[rVV10] SnAs in R3m, sheet, 3 layers: density of states N(E) averaged over approximately EF ± 0.2 eV = 0.073 states/eV per atom
[HSE06 hybrid DFT] Hf₃ZrC₂N₂ in R3m: density of states N(E) averaged over approximately EF ± 0.2 eV = 0.192 states/eV per atom
[r2SCAN meta-GGA] TiTaIr₂ intermetallic in P4/mmm: density of states N(E) averaged over approximately EF ± 0.2 eV = 0.470 states/eV per atom, mean magnitude of the group velocity on the Fermi surface = 4.579 10⁵ m/s
[r2SCAN meta-GGA] Y₃Co₂Zn intermetallic in P4/mmm, (110)-oriented surface, 9.4 Å film: density of states N(E) averaged over approximately EF ± 0.2 eV = 0.778 states/eV per atom, spin polarization around the Fermi energy = -10.62 %, maximum local spin moment = 1.338 Bohr magnetons
[DFT (PBEsol)] In₂GaP₂As in P3̄m1, (112̄0)-oriented surface, 9.5 Å film: density of states N(E) averaged over approximately EF ± 0.2 eV = 0.346 states/eV per atom
[DFT-LDA] FeB4 in Pnnm, (010) surface, 5.3 Å film: density of states N(E) averaged over approximately EF ± 0.2 eV = 0.426 states/eV per atom, spin polarization around the Fermi energy = -33.43 %, maximum local spin moment = 0.614 Bohr magnetons
[r2SCAN meta-GGA] HfTaSi (hafnium tantalum silicide) in I4/mmm: density of states N(E) averaged over approximately EF ± 0.2 eV = 0.389 states/eV per atom
[vdW-DF2] Y₂Fe₃Al intermetallic in P6₃/mmc, (101̄0)-oriented surface, 4.5 Å film: density of states N(E) averaged over approximately EF ± 0.2 eV = 1.019 states/eV per atom, spin polarization around the Fermi energy = -46.65 %, maximum local spin moment = 2.281 Bohr magnetons
[DFT (PBEsol)] AgCuNiSn in Ama2, (010) surface, 8.9 Å film (remark: doubtful): density of states N(E) averaged over approximately EF ± 0.2 eV = 0.524 states/eV per atom
[DFT-LDA] GeBiTe₃ in P2₁/m: density of states N(E) averaged over approximately EF ± 0.2 eV = 0.527 states/eV per atom
[BEEF-vdW] RuIrCo₃ intermetallic in Imm2, (010)-oriented surface, 5.3 Å film: density of states N(E) averaged over approximately EF ± 0.2 eV = 1.913 states/eV per atom, spin polarization around the Fermi energy = -36.24 %, maximum local spin moment = 1.748 Bohr magnetons
[BEEF-vdW] Zr₃Au₂Zn₄ intermetallic in C2/m: density of states N(E) averaged over approximately EF ± 0.2 eV = 0.658 states/eV per atom